PET-OMat-S (machine-learned potential) gives ordered Ta0.5Nb0.5C [Cm] (uniaxially strained by +1% along [001]) an energy relative to the unstrained cell of 1.398 meV/atom and a uniaxial stress, positive in tension of 3.882 GPa.
GFN1-xTB (tight binding) gives InGaN2 [P-4m2] (-1% biaxial strain in the (001) plane) an energy relative to the unstrained cell of 1.061 meV/atom and a mean in-plane stress, positive in tension of -1.154 GPa.
PW91 gives vanadium(IV) oxide [Pnma] a largest spin moment on one atom of 1.007 μB.
PBE0@PBE predicts that ordered SnS1.5Se0.5 [P3m1] has a computed smallest direct gap of 2.468 eV.